Computed values

harmonic transition-state theory on r2SCAN+rVV10//rev-vdW-DF2 gives the decomposition of surface-bound MoI4 to surface-bound MoI3 and I on Mo(110) with 7.1 coadsorbed CH3 per nm² (1.12 nm² cell) (remark: the same calculation in rev-vdW-DF2 missed its lab check on clean surfaces' barriers; the layer rearranges into a higher form than its reference, and a lower one may exist; may be too fast, as any rise to the separated fragments isn't counted) a log10 of the unblocked reaction probability per gas-surface encounter at 300 °C (no blocking by the layer) of -0.5.

harmonic transition-state theory on optB88-vdW//rev-vdW-DF2 predicts that the reaction Ru(CH2CHCHCH2)(PhEt)* → Ru(cyclo[C(CHCH3)CHCHCHCHCH])(CH2CHCHCH2)* + H* on Ru(0001) precovered with 5.0 O per nm² (1.59 nm² cell, PhEt: ethylbenzene) (remark: the same calculation in rev-vdW-DF2 missed its lab check on clean surfaces' barriers; may be too fast, as any rise to the separated fragments isn't counted) has a log10 of the unblocked reaction probability per gas-surface encounter at 300 °C (no blocking by the layer) of 0.0.